Compound, Symmetry, System, Functional, Remark, Result
RuCp2 adsorbed on amorphous Si3N4 with 4.3 NH2 and 4.3 NH per nm², -, 0.86 intact molecules per nm², HSE06-D3//r²SCAN+rVV10, "not checked against measurements; one small patch, and a learned potential made the glass; the surface is metastable, as it has a lower form", adsorption energy (negative if bound) -0.87 eV
electron-attachment-induced NH2 loss from gas-phase MoO2Cl(NH2) giving MoO2Cl⁻, -, -, r²SCAN-D4//ωB97X-D3(BJ), not checked against measurements; a ground state's spin is unsure, minimum energy thermochemically required for the reaction at 0 K 1.60 eV
wurtzite zinc oxide, -, "point defect V(O), N↑ − N↓ equivalent to 1 μB at q = +1 and 0 μB at q = 0", HISS, "one charge is never the lowest (negative U); from an extrapolated curve; such barriers missed their lab check, and real ones can be far lower", "electron capture barrier Eb (classical, CCD, initial charge state q = +1) 0.01 eV"
low-density non-crystalline InGaZnO4 (mass density 4.75 g/cm³), -, "Zn atom (neighbours O at 1.87, 1.95 and 1.97 Å; nearest metal In at 2.98 Å; 2.03 Å from the defect) at an O vacancy (charge +1; the missing O was bonded to 1 In, 1 Ga and 1 Zn; nearest metals In at 1.8 Å, Zn at 2.0 Å, Ga at 2.8 Å, In at 3.6 Å and Zn at 4.0 Å)", HSE06 on r²SCAN geometries, a learned potential made the glass; this form is never the stable one in HSE06, spin-up minus spin-down s-electron count in the atomic PAW sphere 0.009 electrons; p-projected spin density integrated over the atomic PAW sphere 0.025 electrons; d spin density integrated over the atom's PAW sphere 0.012 electrons
4H-silicon carbide, -, "Ti(Si)-V(Si) associate, 4H polytype, charge -3, spin 1/2, on the hexagonal site of Si and the quasi-cubic site of Si, about C1 symmetry, nucleus: Ti with 4 C at 1.85 to 2.19 Å, part of the defect, 4.32 Å from the atom with the most spin", r²SCAN on HSE06 geometries, transition-metal guests' couplings missed their lab check; in a test radical the isotropic part was over 25% off the all-electron value, ⁴⁷Ti isotropic hyperfine coupling constant -0.12 MHz; dipolar hyperfine constant T for ⁴⁷Ti (A∥ = a_iso + 2T) -0.19 MHz
"aqueous conversion of [Al(NO3)(OH)(H2O)4]⁺ (octahedral, singlet, ligand bound by 1 O) to [Al(NO3)(OH)(H2O)3]⁺ (octahedral, singlet, ligand bound by 2 O)", -, "balanced by liquid water; ligand, in any protonation state: nitrate", PBE0-D3(BJ)/SMD//B3LYP-D4 with no outer waters, not checked against measurements, standard Gibbs free energy change at 25 °C 10.1 kJ mol⁻¹
amorphous indium gallium zinc oxide with an atomic ratio of In:Ga:Zn = 2:1:1, -, "O atom (bonded to 2 In and 1 Ga; 3.13 Å from the defect) at an O vacancy (charge 0; the missing O was bonded to 1 In and 2 Ga; nearest metals In at 1.5 Å, Ga at 1.7 Å, Ga at 2.8 Å, Zn at 3.2 Å and Zn at 3.3 Å)", LAK on r²SCAN geometries, such values missed their lab check; a learned potential made the glass, oxygen-17 quadrupolar coupling C_Q 5.45 MHz
amorphous In-Ga-Zn oxide (In:Ga:Zn = 1:3:2), -, "Ga atom (neighbours O at 1.83, 1.83, 1.92 and 2.02 Å; nearest metal Zn at 2.89 Å; 2.49 Å from the defect) at an O vacancy (charge +2; the missing O was bonded to 1 In and 3 Ga; nearest metals Ga at 2.2 Å, In at 2.3 Å, Ga at 2.5 Å, Ga at 2.6 Å and Ga at 3.0 Å)", r2SCAN, "not checked against measurements; a learned potential made the glass; without the cell's charged background, about 0.2 eV higher per unit of positive charge; with the core hole its sign may differ", initial-state ΔBE(Ga 1s) vs. the Ga mean in the defect-free film 0.65 eV; defect-induced initial-state shift in the Ga 1s binding energy of the same atom 0.51 eV
interstitial Cd in amorphous SiO2, -, EF = Eg/2 above the VBM, r²SCAN+rVV10 on r²SCAN geometries, not checked against measurements; a learned potential made the glass; no lower charge was tried, lowest-energy charge state 0.00 e
low-temperature covellite (copper(II) sulfide), -, "crystal structure from r²SCAN, cell edges a, b, c in order of increasing length", r²SCAN + Boltzmann transport with a constant mean free path, this method missed its lab check; so anisotropic that a polycrystal's value can lie far from the mean, "weak-field ordinary Hall coefficient at 295 K with the magnetic field along the a axis 3.53 ×10⁻¹⁰ m³/C; ordinary RH (B ∥ b, B → 0, 295 K) 4.18 ×10⁻¹⁰ m³/C; ordinary Hall resistivity per unit field ρH/B at 295 K for weak B along c (negative for electron-like conduction) 6.53 ×10⁻¹⁰ m³/C; directional mean of the ordinary Hall coefficient for ωcτ ≪ 1 at 295 K (RH < 0 for electrons) 4.75 ×10⁻¹⁰ m³/C"
ordered Hf0.5Zr0.5O2, P2_1, "point defect Gd(Zr), ordered alloy", DD-RSH-CAM, this method missed its lab check; 4f levels left out, (-1/+1) CTL above the VBM 1.49 eV; (-1/+1) CTL below the CBM 5.25 eV
splitting of Al(CH3)Cl2* into co-products AlCl2* and CH3* on the (111) face of rhodium, -, -, harmonic transition-state theory on r²SCAN+rVV10//rev-vdW-DF2, the same calculation in rev-vdW-DF2 missed its lab check on barriers; the slab's lower magnetic state isn't used, "log10 of the rate constant of the forward reaction in s⁻¹ at 200 °C 11.7; log10 of the rate constant of the forward reaction in s⁻¹ at 300 °C 11.7; log10 of the rate constant of the forward reaction in s⁻¹ at 400 °C 11.7; lg(k_rev/s⁻¹) at 300 °C, site-normalised, unit coverages 10.1; log10 γ at 300 °C, γ = reaction probability per gas-surface collision 0.0"
wurtzite Al0.67Sc0.33N with Si on 12.5% of the cation sites and compensating vacancies on 4.17% of the cation sites, -, "stress-free, one quasi-random Al24Sc16Si6N48 cell, single domain", r2SCAN, the same calculation in r2SCAN+rVV10 missed its lab check, "piezoelectric coefficient d33 14.4 pm/V; piezoelectric coefficient d31 -5.1 pm/V; piezoelectric coefficient d15 -2.8 pm/V; effective d33,f of a film clamped by its substrate, along c 9.29 pm/V"
CH3NH2 adsorbed on Co/Si-terminated CoSi2(110), -, -, rev-vdW-DF2, this method missed its lab check, "adsorption energy E_ads (negative = bound) -1.21 eV; formation energy (gas-phase references: CH4, NH3, H2) -0.17 eV"
aqueous complexation reaction [Fe(H2O)6]³⁺ + C5H7O2⁻ = [Fe(C5H7O2)(H2O)4]²⁺ + 2 H2O, -, "ligand, in any protonation state: acetylacetonate", PBE0-D3(BJ)/SMD//B3LYP-D4 with 12 explicit outer waters, the same calculation in ωB97M-V/SMD missed its lab check; the method's mean absolute error on like measurements is 2.2 log units, base-10 logarithm of the binding constant K at 25 °C 15.2
(110) surface of molybdenum with a 2×1 superstructure of oxygen in threefold hollows at half-monolayer coverage, -, "Cl atom (bonded to Al, and to Mo of the surface; one of 2 alike) of intact adsorbed AlCl3, adsorbed at an areal density of 0.89/nm²", PBEsol ΔSCF on r²SCAN+rVV10 geometries, "not checked against measurements; at best metastable, as a reacted form is lower", Cl 2p3/2 CLS vs. Al-bonded Cl in gas-phase AlCl3 (WF of the adsorbate-free surface added) -2.10 eV
indium substituting for aluminum near the interface of amorphous Al2O3 on amorphous InGaZnO4, -, "1.4 Å into the amorphous Al2O3 from interface 1, at a site bonded to 4 O, Fermi level at the VBM of amorphous InGaZnO4, against tetragonal In and fcc Al", HSE06, one site in one model; a hybrid's energy for a metal is a doubtful reference; not checked against measurements, E^f (q = 0) 3.98 eV
amorphous In-Ga-Zn oxide (In:Ga:Zn = 2:1:2), -, "In atom (bonded to 5 O; 3.61 Å from the defect) at an O vacancy holding one H (charge -1; as H on metal; the missing O was bonded to 1 In, 1 Ga and 1 Zn; nearest metals Ga at 1.9 Å, Zn at 1.9 Å, In at 2.2 Å, In at 3.5 Å and Ga at 3.5 Å)", r2SCAN, "such values missed their lab check, which had only other elements; a learned potential made the glass; it may ionize in a larger cell; metals trap two of the electrons, and in HSE06 such forms are almost never as stable as charge +1; the sign means little, as η is near 1", C_Q(¹¹⁵In) 154 MHz; ηQ 0.95
Si(100)-(2×1) surface with all dimers doubly occupied by F (one per dimer atom), -, "one impact of a neutral 25 eV Ar atom, incident along the normal, on a line that passes 1.31 Å from Si 2.5 Å below the top and 0.63 Å from Si 3.9 Å below the top, slab at 0 K", r²SCAN molecular dynamics, "one trajectory, not a mean", "total kinetic energy of the atoms remaining at the end of the 549 fs trajectory 5.39 eV; potential energy change at the end of the simulation (549 fs) 10.72 eV; energy transferred to the surrounding solid, modelled by damping, over the full 549 fs trajectory 9.07 eV"
electron-attachment-induced O2 loss from gas-phase CF3OO giving CF3⁻, -, parent molecule: trifluoromethylperoxyl radical, ωB97M-V//ωB97X-D3(BJ), not checked against measurements, minimum energy thermochemically required for the reaction at 0 K -0.11 eV
gas-phase dissociative electron attachment e⁻ + (SiMe2OMe)2O → CH3OSi(CH3)OSi(CH3)2OCH3 + CH3⁻, -, "parent molecule: 1,3-dimethoxytetramethyldisiloxane", PBE0-D3(BJ)//ωB97X-D3(BJ), not checked against measurements, minimum energy thermochemically required for the reaction at 0 K 3.98 eV
bare ruthenium(0001), -, "HfI4 adsorbed on a full inhibitor layer of butanethiol (bound by BuSH → C4H9S* + ½ H2; 5.7 per nm²), slab cell with a surface area of 1.57 nm²", r²SCAN+rVV10, -, "nearest-neighbour distance from the molecule's Hf to inhibitor H 3.16 Å; z(Hf, precursor) − z(top heavy atom, undisturbed layer) 3.5 Å; total Bader charge of the adsorbed molecule -0.06 e"
RhTe, P63/mmc, -, PBEsol + Boltzmann transport, the same calculation in r2SCAN missed its lab check, "phonon-limited electrical resistivity along a at 673 K 53.8 μΩ cm; phonon-limited electrical resistivity along c at 673 K 46.8 μΩ cm; average electrical resistivity over crystal directions at 673 K, phonon scattering only 51.2 μΩ cm"
Al3Zr2, Fdd2, "crystal structure from r2SCAN, cell edges c, a, b in order of increasing length", r2SCAN, -, "resistivity–mean free path product for transport along a, constant-λ approximation 22.1 ×10⁻¹⁶ Ω m²; b-axis ρ₀λ figure of merit in the constant-mean-free-path approximation 28.5 ×10⁻¹⁶ Ω m²; ρ₀λ product along c (constant mean free path approximation) 14.0 ×10⁻¹⁶ Ω m²; ρλ product (constant mean free path, from the direction-averaged conductivity) 19.8 ×10⁻¹⁶ Ω m²"
F-covered W(110) (8.0 F atoms per nm² on the terrace), -, "etch step *WF5 + *F → WF6(g) (the W is an adatom, and takes F from the terrace), A = 1.13 nm² per surface cell", transition-state theory on RPBE//r²SCAN+rVV10, not checked against measurements; a higher saddle may lie on the way; the products lie above the transition state, log10 of the rate constant for crossing the barrier (in s⁻¹) at 25 °C -16.0; log10 of the rate constant for crossing the barrier (in s⁻¹) at 250 °C -3.8; log10 of the rate constant for crossing the barrier (in s⁻¹) at 600 °C 2.6
a-Al2O3-coated a-SiO2, -, O atom (bonded to 1 H at 0.97 Å and 2 Al at 1.86 Å; bonded to the added H; 3.1 Å into the amorphous Al2O3 from the interface) at interstitial H (charge +1; 4.0 Å into the amorphous Al2O3 from the interface) in a stack, HSE06 ΔSCF, atoms' shifts narrowly missed their lab check; one small model of the interface, ΔEB(O 1s) referenced to the average line position inside the a-Al2O3 layer without the defect 3.03 eV
ionizing electron–Ga(SiH3) collision yielding SiH3⁺ + Ga + 2e in the gas phase, -, -, PBE0-D3(BJ)//ωB97X-D3(BJ), not checked against measurements, minimum energy thermochemically required for the reaction at 0 K 10.46 eV
gaseous AsH2(SiMe3), -, -, PBE0-D3(BJ), -, As-H bond length (central atom to ligand) 1.520 Å; As-Si bond length (central atom to ligand) 2.375 Å; partial charge on the central As from IAO population analysis -0.13 e; QTAIM charge on the central As 0.02 e
face-centred cubic Cu(111) / Cl / face-centred cubic Cu(111) stack with Cl at 3 × 10¹⁴ cm⁻², -, "bottom-up layer sequence, 0° between close-packed rows, leads aligned with one another", r2SCAN, an idealized interface, "average Bader charge per Cl atom in the interlayer -0.59 e; min. Cl-Cu interatomic distance, d_min 2.34 Å"
amorphous indium gallium zinc oxide with an atomic ratio of In:Ga:Zn = 5:1:3, -, "In atom (with a share of the trapped electrons; neighbours O at 2.17, 2.21, 2.30, 2.34 and 2.39 Å; nearest metal Zn at 3.11 Å; 2.78 Å from the defect) at interstitial H (charge -1; as a hydroxyl; nearest metals Zn at 2.4 Å, In at 2.6 Å, In at 2.7 Å, In at 2.7 Å and In at 2.8 Å)", r²SCAN ΔSCF, "not checked against measurements; a learned potential made the glass; it may ionize in a larger cell; metals trap two of the electrons, and in HSE06 such forms are almost never as stable as charge +1; without the cell's charged background, about 0.2 eV higher per unit of positive charge", ΔBE(In 3d) relative to the In mean in the defect-free film -0.11 eV
"lone Mo adatom on the Zr-alloyed Co(0001) surface, with Zr in 25% of top-layer sites", -, -, RPBE, functionals disagree on its spin; the added element's arrangement is assumed, shortest distance to an Co atom at the transition state of the lowest-barrier hop 2.10 Å; height above the topmost atom of the clean surface at the saddle point of the lowest-barrier hop 1.16 Å; atoms-in-molecules (AIM) charge at the saddle point of the minimum-barrier hop -0.18 e; magnitude of the adatom's Hirshfeld spin moment at the transition state of the lowest-barrier hop 0.61 Bohr magnetons
single Pt adatom at an A-type step on Pt(111), -, -, PBEsol, -, step-foot site energy referenced to the terrace -1.198 eV